Computed values

stannite-type Cu₂ZnGeTe₄, Co at the Zn position (Co_Zn), site fraction 1/4 by WC (remark: doubtful: it includes the strain energy of another functional's geometry) -> substitution energy 1.36 eV
Zr₄TiIn₃(100) slab (I4/mmm), 4.3 Å slab by PET-OMAD-S (machine-learned potential) -> surface energy 1.43 J/m2
LaZnSi (I4₁md) by r²SCAN -> lattice constant a 4.289 Å, lattice constant c 14.67 Å
CaWO4 (C2/c), Ta substituting for W, 1 in 4 by GGA-PBEsol (remark: doubtful: it relaxed to a cell whose proportions differ from the given one's by over 8%) -> net spin moment of the cell 1 μB, largest spin moment on one atom 0.128 μB